Computed values

Formula	Symmetry	System	Functional	Remark	⁶⁹Ga A-tensor eigenvalue of least magnitude [MHz]	Intermediate-magnitude principal value of the ⁶⁹Ga hyperfine tensor [MHz]	Largest-magnitude principal value of the ⁶⁹Ga hyperfine tensor [MHz]
wurtzite GaN	P63mc	As on N's site next to interstitial H, charge 0, spin 1/2, about Cs symmetry, nucleus: Ga with 1 H at 1.82 Å and 3 N at 1.96 to 1.97 Å, with the most spin	HSE06	this charge is never the stable one; the isotropic part lacks core polarization	2255	2256	2556